Pt2LaSrP2 (space group P-3m1) ((0001) in-plane biaxial strain of +1%) was studied in MS-PBEl, where its electronic DOS in a window of about ±0.2 eV centered on the Fermi energy equals 0.205 states/eV per atom, its strain energy equals 3.424 meV per atom and its direction-averaged in-plane stress σ_ip (positive for tension) equals 2.597 GPa.
Within PBEsol, Zn5Ag (space group Cmmm) is found to have an electronic DOS in a window of about ±0.2 eV centered on the Fermi energy of 0.288 states/eV per atom and a ΔE relative to P-62m of 44.33 meV per atom.